Simulation summary

- ordered In<sub>0.5</sub>Al<sub>0.5</sub>P in P-4m2, Mn at the In position, growth conditions chosen to minimise the dopant's formation energy, chemical potentials of -0.71 eV (Mn) and -0.25 eV (In) referenced to the elements: r2SCAN with HSE06 band edges (remark: not checked against measurements) formation energy with Fermi level at valence band top (charge +1) 0.88 eV, formation energy with Fermi level at valence band top (charge 0) 1.06 eV, formation energy with Fermi level at valence band top (charge -1) 1.74 eV, formation energy with Fermi level in mid gap 0.61 eV
- MgZnSe2 in P-4m2, Ge on Zn's site, an ordered alloy, in the growth that favours it most, with chemical potentials relative to the elements of 0 eV for Ge and -1.13 eV for Zn: r2SCAN+rVV10 with HSE06 band edges (remark: not checked against measurements) formation energy with Fermi level at valence band top (charge +2) -1.44 eV, formation energy with Fermi level at valence band top (charge +1) -0.34 eV, formation energy with Fermi level at valence band top (charge 0) 1.09 eV, formation energy with Fermi level at valence band top (charge -1) 4.33 eV, formation energy with Fermi level in mid gap 1.09 eV